ScIn2Al2GaN6 (Cm, #8) by r2SCAN0 (remark: doubtful: it includes the strain energy of another functional's geometry) => mixing energy relative to ScIn2Ga3N6 and ScIn2Al3N6 in the Cm structure -5.727 meV atom⁻¹